Simulation summary

compound  space group  theory  remark  ΔE_mix vs. R3m ScInTe₂ and R3m ScInSe₂ [meV atom⁻¹]
In₄Sc₄Se₅Te₃  Cm  GGA-PBEsol  doubtful: the cell and its end members may not have kept one structure  2.976